DFT results

| crystal | system | method | remark | Br(adsorbate)-Al(surface) bond distance [Å] | H-bond distance as acceptor, measured to the H on the donor O [Å] | z − z(top heavy atom of the adsorbate-free surface) [Å] |
|---|---|---|---|---|---|---|
| hydroxylated α-Al2O3(0001), with 5.1 terminal OH and 5.1 bridging OH per nm² | Br atom (bonded to Al of the surface; accepting an H bond from O) of reacted HBr (split into Br (on Al) and H (on O)), coverage 0.73 per nm² | r2SCAN+rVV10 | other products may be lower | 2.47 | 2.21 | 0.4 |